Calculated properties

With DFT-r2SCAN, we obtain for Sc8NiZn2 (space group C2/m) a plasma frequency of 1.39 eV, a rms Fermi velocity of 1.53 ×10⁵ m/s, a resistivity times mean free path of 43.2 ×10⁻¹⁶ Ω m², a lowest plasma frequency of 1.16 eV, a highest plasma frequency of 1.65 eV and a resistivity times mean free path along best axis of 32.2 ×10⁻¹⁶ Ω m².

With r2SCAN+rVV10 shifted to the HSE06 gap, we obtain for C17H14N2O4 (space group P-1) a refractive index at 589 nm (at 41° from b) of 1.53, a refractive index at 589 nm (at 19° from a) of 1.97 and a refractive index at 589 nm (at 34° from c) of 2.41.